crystal; space group; system; functional; remark; result
alpha-Al₂O₃; -; point defect F_O, charge 0, spin 1/2, about C2 symmetry, nucleus: Al with 6 O at 1.82 to 1.99 Å, 2.76 Å from the atom with the most spin, mean of 2 alike; DD-PBE0 on HSE06 geometries; this charge is never the stable one; "quadrupole coupling eQVzz/h of ²⁷Al -3.72 MHz; net spin on the atom (in its Voronoi cell) 0.008 electrons"
wurtzite AlN; P6₃mc; point defect Vac_Al, charge -2, spin 1/2, about Cs symmetry, nucleus: Al with 4 N at 1.88 to 1.90 Å, 4.62 Å from the atom with the most spin, mean of 2 alike; HSE06; the sign means little, as η is near 1; "quadrupole coupling eQVzz/h of ²⁷Al 2.02 MHz; field-gradient asymmetry η 0.98"